Task: estimate the PBEsol ΔSCF on r²SCAN+rVV10 geometries result for a surface O atom (bonded to H and 2 Al, and to Fe of the adsorbate; donating 2 H bonds to O; 0.1 Å above the adsorbate-free surface's top heavy atom) beside the adsorbed product of the step Fe(CO)5 → Fe(CO)4* + CO on hydroxylated α-Al2O3(0001), with 15.3 bridging OH per nm² (coverage 0.73 per nm²) (remark: its lab check passed, but had no case like this; the product may have lower forms; less sure, as electrons probably drifted into a level that the hole pulls down).
Answer: O 1s BE (vs. E_vac of the adsorbate-free surface, one-point calibration to experiment) 535.93 eV and ΔEB(O 1s) relative to the substrate line 1.59 eV

Q: What does rev-vdW-DF2 give for adsorbed CH₃NH on Pt(111)?
A: The shortest adsorbate-to-substrate N–Pt bond distance is 2.08 Å, the C-H bond length of the adsorbed species is 1.10 Å, the C-N bond length of the adsorbed species is 1.47 Å and the N-H bond length of the adsorbed species is 1.03 Å.

Q: What does LAK on r²SCAN geometries give for a Zn atom (bonded to 5 O; 3.50 Å from the defect) at interstitial H (charge -1; as H on metal; nearest metals Ga at 1.7 Å, Zn at 1.8 Å, Ga at 2.2 Å, Zn at 3.0 Å and Ga at 3.1 Å) in amorphous Ga-Zn-O with Ga:Zn = 2:1 (remark: such values missed their lab check; a learned potential made the glass; usually not the lowest form at this charge)?
A: The C_Q (e²qQ/h) of ⁶⁷Zn is 23.6 MHz.

Task: estimate the BEEF-vdW on rev-vdW-DF2 geometries result for an ordered monolayer of the phosphonic acid C11H25O3P (R-PO(OH)2 → RPO3H* + ½ H2, R = undecyl) on (110) face of bare tantalum (4.35 × 10¹⁴ molecules/cm², 1 per cell) (remark: this kind of calculation missed its lab check; such changes were mostly too negative).
Answer: work function shift ΔΦ on coating -2.41 eV

Task: estimate the r²SCAN+rVV10 result for a single Br atom on free-standing monolayer h-BN with a four-atom hole (one N and its three neighbours) whose 6 edge atoms are each terminated by one H (at the deepest site).
Answer: separation from the middle plane of the host sheet 2.53 Å, AIM atomic charge q(Br) -0.32 e, m_Br within the PAW augmentation sphere 0.42 Bohr magnetons, closest Br···H contact distance between guest and sheet 2.35 Å, closest Br···N contact distance between guest and sheet 2.77 Å and closest Br···B contact distance between guest and sheet 2.98 Å

Task: estimate the rev-vdW-DF2 result for Ru(CH2CHCHCH2)(PhEt) adsorbed on Ru(0001) precovered with 0.6 PhEt per nm² (1.59 nm² cell, PhEt: ethylbenzene) (remark: a bond is so stretched that an adsorbate may be little more than its pieces).
Answer: Ru-H bond length of the adsorbed species 1.96 Å and C-H bond length of the adsorbed species 1.15 Å

Q: What does PBEsol ΔSCF on r²SCAN+rVV10 geometries give for a Si atom (bonded to 3 H and N, and to N of the surface) of intact adsorbed trisilylamine on clean, distorted cubic TaN(100) surface (at a coverage of 0.65/nm²) (remark: not checked against measurements; the thin slab distorts; the surface is metastable, as it has a lower form; the slab is probably too thin, so it may be 0.4 eV off; at best metastable, as a reacted form is lower; a bond of the surface opens)?
A: The ΔBE(Si 2p3/2) vs. Si bonded to 3 H and N in SiH₃(NSi₂H₆)(g) (adsorbate-free surface work function added) is -1.86 eV.

Q: What does hybrid DFT (HSE06) give for a Si vacancy near the Si₂N₂O/Si(001) interface (Si region, 2.3 Å from interface no. 1, 4 Si in the site's first coordination shell, εF at the Si valence band top, atoms exchanged with elemental Si) (remark: one site in one model; a nearby site is lower; a lower state of another sort isn't counted; not checked against measurements)?
A: The E_form(q = -1) is 4.61 eV.

Q: What does G0W0@ωB97X-D3(BJ)//ωB97X-D3(BJ) give for gaseous Pt(PF3)4 (name: tetrakis(trifluorophosphine)platinum) (remark: not checked against measurements)?
A: The ionization energy of occupied level 1, counted from the highest, degenerate levels grouped is 9.6 eV, the ionization energy of occupied level 2, counted from the highest, degenerate levels grouped is 12.1 eV, the ionization energy of occupied level 3, counted from the highest, degenerate levels grouped is 14.6 eV, the ionization energy of occupied level 4, counted from the highest, degenerate levels grouped is 15.4 eV, the ionization energy of occupied level 5, counted from the highest, degenerate levels grouped is 16.2 eV and the ionization energy of occupied level 6, counted from the highest, degenerate levels grouped is 16.6 eV.

Task: estimate the optB88-vdW//rev-vdW-DF2 result for acac adsorbed on Ir(100) (acac: acetylacetonate) (remark: the same calculation in rev-vdW-DF2 missed its lab check).
Answer: formation energy w.r.t. CH₄(g) + H₂O(g) + H₂(g) 3.51 eV

Q: What does r²SCAN+rVV10 give for a surface O atom (bonded to H and Zr, and to Hf of the adsorbate; 0.9 Å above the adsorbate-free surface's top heavy atom) beside intact adsorbed HfCp2Cl2 on hydroxylated monoclinic ZrO₂(1̄11) surface (4.5 bridging OH/nm²) (at a coverage of 0.75/nm²) (remark: partly dissociated, with a bond stretched by over 18%; at best metastable, as a reacted form is lower; a bond of the surface opens)?
A: The length of the O–H bond is 0.96 Å, the length of the O–Zr bond is 2.15 Å and the substrate–adsorbate bond distance d(O–Hf) is 2.14 Å.

Task: estimate the result of a mean-field microkinetic model on RPBE//rev-vdW-DF2 (worse than guessing on published processes) for thermal ALD of TiSi from the precursor Ti(C₆H₆)₂ with SiCl₄ as second and H₂ as third reactant on Si-terminated TiSi(210) (axes b < c < a) (doses: 10 Pa for 2 s then 100 Pa for 10 s then 100 Pa for 10 s, with 5 s purges) (remark: this model missed its lab check; the model has no sink for the precursor's carbon, so any that stays limits growth; some by-products' volatility is assumed; no growth of TiSi; that may be false, as this functional puts deposition too far uphill).
Answer: net number of Si atoms deposited per unit area per cycle at 100 °C 0.00 atoms/nm², net number of Ti atoms deposited per unit area per cycle at 100 °C 0.00 atoms/nm², net number of Si atoms deposited per unit area per cycle at 200 °C 0.00 atoms/nm², net number of Ti atoms deposited per unit area per cycle at 200 °C 0.00 atoms/nm², net number of Si atoms deposited per unit area per cycle at 300 °C 0.00 atoms/nm² and net number of Ti atoms deposited per unit area per cycle at 300 °C 0.00 atoms/nm²

Task: estimate the r²SCAN + T-matrix and Boltzmann transport result for the Be_{C} defect in cubic diamond (carbon) (charge state +1, 3 unpaired electrons, free-carrier scattering neglected) (remark: this method missed its lab check on dopants that give free carriers; leaves out scattering by the defect's spin or reorientation).
Answer: defect concentration for a 10% reduction in lattice thermal conductivity at 300 K 2.8e+18 per cm³ and defect concentration for a 50% reduction in lattice thermal conductivity at 300 K 4.5e+19 per cm³

Q: What does HSE06 ΔSCF on r²SCAN+rVV10 geometries give for a C atom (in CH2; bonded to 2 H, and to C and Si of the surface) of reacted CH2 (turned into C2H5 (with CH3 from the slab, on Si)) on trimethylsilylated α-cristobalite SiO₂(101) (2.4 OSiMe3/nm², 2.4 OH/nm²) (at a coverage of 0.61/nm²) (remark: not checked against measurements; one of several forms of this termination; other products may be lower)?
A: The shift in C 1s core ionisation energy relative to carbon attached to 4 H in CH₄ gas is -2.00 eV.

Q: What does HSE06 on r²SCAN geometries give for an O atom (bonded to 1 Ga and 3 Zn; 3.59 Å from the defect) at interstitial H (charge -1; as a hydroxyl; nearest metals Zn at 2.6 Å, Zn at 2.6 Å, Zn at 2.6 Å, Ga at 2.7 Å and Zn at 2.7 Å) in amorphous In-Ga-Zn oxide (In:Ga:Zn = 1:3:6) (remark: such values missed their lab check; a learned potential made the glass; metals trap two of the electrons, and in HSE06 such forms are almost never as stable as charge +1; includes a lasting rearrangement of the glass)?
A: The ¹⁷O quadrupolar coupling constant C_Q is -2.04 MHz.

Q: What does r²SCAN+rVV10 give for HfS2 (P-3m1) with Cl on 1.04% of the S sites (3.1×10²⁰ cm⁻³) (bulk layered crystal, periodic array of neutral dopants, at the undoped r2SCAN+rVV10 lattice) (remark: not checked against measurements)?
A: The ⟨Δa/a⟩ expected on full cell relaxation is -0.014 %, the relative c-axis expansion expected on cell optimization is 0.087 %, the strain ⊥ c expected on cell optimisation is -0.064 %, the (Δa/a)/N_dopant is -0.45 Å³ and the calculated ΔEg from dopant-induced strain only is 0.000 eV.

Q: What does DFT (r2SCAN) give for an O atom (bonded to 1 In, 1 Ga and 2 Zn; 3.06 Å from the defect) at an O vacancy with one H 2.7 Å away (charge -1; as H on metal; the missing O was bonded to 1 In and 2 Zn; the metals nearest to the vacant site are Zn at 1.2 Å, Zn at 1.8 Å, In at 2.3 Å, Ga at 2.9 Å and Ga at 2.9 Å) in amorphous InGaZnO₄ (remark: such values missed their lab check; a learned potential made the glass; metals trap two of the electrons, and in HSE06 such forms are almost never as stable as charge +1)?
A: The ¹⁷O quadrupolar coupling constant C_Q is 1.52 MHz and the asymmetry ηQ of the quadrupole coupling tensor is 0.81.

Q: What does DFT (r2SCAN) give for an N vacancy with added F near the interface of Al2O3 on Al0.25Ga0.75N(0001) (4.0 Å into the Al0.25Ga0.75N from interface 1, the Ga face, (0001), of Al0.25Ga0.75N against Al2O3) (remark: one site in one model; the same calculation in HSE06 missed its lab check)?
A: The E(+2/0) − EV, with EV of Al₀.₂₅Ga₀.₇₅N is 1.91 eV.

Task: estimate the DFT (PBEsol) result for the band of the bend of GeH bonded to Ge and two Si (2 modes per cell) at the reacting site after the step SiHCl3(g) → SiCl3* + H* (at the two atoms of one dimer (bare Ge and bare Ge)) on bare Si(001)-2×1 (2.4 nm² surface cell) (remark: the product may have lower forms).
Answer: intensity-weighted average harmonic wavenumber 533 1/cm

Task: estimate the r²SCAN on HSE06 geometries result for La on Hf's site next to Nb on Hf's site in monoclinic HfO2 (P21/c) (charge -1, spin 1/2, about C1 symmetry, nucleus: Hf with 7 O at 2.05 to 2.23 Å, 3.38 Å from the atom with the most spin).
Answer: spin density integrated over the atom's Voronoi cell 0.007 electrons

Q: What does DFT (r2SCAN) give for tantalum(IV) carbide (Fm3̄m) (fully relaxed (110)[11̄0] shear deformation) (remark: past the first instability in r2SCAN)?
A: The minimum phonon frequency over q-points commensurate with a small supercell at a shear strain of 10.5% (excluding acoustic modes at Γ, imaginary given as negative) is -1.63 THz and the minimum phonon frequency over q-points commensurate with a small supercell at a shear strain of 17.5% (excluding acoustic modes at Γ, imaginary given as negative) is -4.32 THz.

Q: What does HISS give for the Mo_{Al} defect in aluminium nitride (overall spin moment 3 μB when the defect charge is 0, 4 μB when it is -1, metastable arrangement when it is 0) (remark: such values missed their lab check)?
A: The photon energy of vertical emission on electron capture at charge 0, if radiative is 1.09 eV, the vertical optical ionization energy, electron to the conduction band, initial charge state -1 is 2.66 eV, the photon energy of vertical emission on hole capture at charge -1, if radiative is 3.96 eV and the vertical photoionization energy for hole emission from charge state 0 is 5.53 eV.

Q: What does DFT (r2SCAN) give for an O atom (bonded to 2 In and 1 Zn; 3.61 Å from the defect) at interstitial H (charge +1; as a hydroxyl; nearest metals Zn at 2.4 Å, Zn at 2.4 Å, Zn at 2.5 Å, Zn at 2.8 Å and Zn at 2.8 Å) in amorphous In-Zn-O with In:Zn = 1:5 (remark: such values missed their lab check; a learned potential made the glass)?
A: The ¹⁷O quadrupolar coupling constant C_Q is 4.98 MHz and the asymmetry ηQ of the quadrupole coupling tensor is 0.17.

Q: What does DFT (PBEsol) give for (La, Al) co-substituted perovskite BaTiO₃ (3 La on Ba sites and 3 Al on Ti sites per 8 formula units) (one quasirandom supercell, relaxed to zero stress, Cm, pseudocubic axes chosen so that a ≤ b ≤ c) (remark: not checked against measurements)?
A: The lattice parameter a is 3.896 Å, the b-axis lattice constant is 3.910 Å, the lattice parameter c is 3.910 Å, the volume per formula unit is 59.56 Å³ and the mean octahedron–anion–octahedron bond angle is 175.7 deg.

Task: estimate the DFT (r2SCAN) result for W-site Co at the symmetric tilt grain boundary with (112) boundary plane and [11̄0] tilt axis in C11b WSi₂ (solute at the W site with the most free volume, 1 atom per 0.82 nm²) (remark: not checked against measurements).
Answer: energy change on moving the solute from a substitutional site in bulk WSi₂ to the segregation site 0.15 eV

Task: estimate the RPBE//r²SCAN+rVV10 result for the reaction FeCl2* + CO(g) → FeCl2(CO)* at the added Fe atom (originally bonded to 4 Fe) on Fe(110) + adatom (1.44 nm² supercell) (remark: not checked against measurements; a ligand lies nearer to the terrace than to the adatom; a state may be metastable).
Answer: ΔE_uptake of the ligand -1.65 eV

Task: estimate the hybrid DFT (HSE06) result for C on Si's site with added H near the interface of nitrided SiO2 on 4H-SiC(11-20) (site 0.9 Å into 4H-SiC from slab interface 1) (remark: one site in one model; the passivant doesn't stay bonded at the defect; not checked against measurements).
Answer: Eb (positive = bound) vs. H_i at 6.8 Å depth in 4H-SiC, EF = E_VBM of 4H-SiC 3.22 eV and H trapping energy relative to the H interstitial 6.8 Å into 4H-SiC (positive = bound), EF at the gap center of 4H-SiC 3.24 eV

Q: What does DFT (PBEsol) give for a freestanding [101̄0]-oriented nanowire, 1.19 nm in diameter, of cobalt metal (P6₃/mmc) (46-atom repeat unit, axial transport at 300 K, atomic-sphere projection) (remark: a lower magnetic state may have been missed)?
A: The fraction of the ballistic conductance carried by undercoordinated atoms is 62.0 %.

Task: estimate the optB88-vdW on rev-vdW-DF2 geometries result for an ordered monolayer of the phosphonic acid C8H19O3P (R-PO(OH)2 → RPO3H* + H*, R = octyl, H* on a surface anion) on unfunctionalized MgO(100) (3.25 × 10¹⁴ molecules/cm², 2 per cell) (remark: this kind of calculation missed its lab check; such changes were mostly too negative).
Answer: surface-dipole contribution to the work function change on coating (vacuum-level step, no band bending) 0.99 eV

Q: What does rev-vdW-DF2//r²SCAN+rVV10 give for the reaction Hf* + 4 F* + THF(g) → Hf vacancy + HfF4(THF)(g) at a top Hf atom (originally bonded to 6 F; already out on the surface, 6.3 Å from its lattice site) on fluorinated monoclinic HfO₂(1̄11) surface at a F coverage of 18.3 nm⁻² (rebuilt surface geometry, in-plane cell area 1.31 nm²) (remark: not checked against measurements; the surface has many rebuilt forms, and lower ones may exist; the surface is metastable, as it has a lower form)?
A: The energy of the overall reaction per atom removed is 1.09 eV.

Task: estimate the DFT (r2SCAN) result for the Coᵢ defect in ζ-diniobium pentoxide.
Answer: Bader charge of the Co atom in charge state +7 1.79 e, Bader charge of the Co atom in charge state +5 1.76 e, Bader charge of the Co atom in charge state +4 1.68 e, Bader charge of the Co atom in charge state +3 1.50 e, Bader charge of the Co atom in charge state +2 1.40 e and Bader charge of the Co atom in charge state +1 1.11 e

Task: estimate the PBEsol on rescaled r²SCAN geometries result for a self-supporting film (orientation (110), thickness 1.3 nm) of scandium trialuminide (Pm3̄m) (9 atomic layers thick, Al-terminated top and bottom, top side covered with 4.2 ordered N adatoms per nm²).
Answer: Fermi-level DOS normalized per conductor atom 0.402 states/(eV atom)